{"compound": "Al3Ni2", "space_group": "P-3m1, no. 164", "system": "point defect P_i, another low site, P takes a site of Al and pushes that atom out, P next to 5 Ni and 4 Al, host Al displaced off the lattice sites, 0.19 Å from the nearest ideal Al site", "method": "DFT (r2SCAN)", "shortest P-Ni interatomic distance [Å]": 2.27, "shortest P-Al interatomic distance [Å]": 2.54}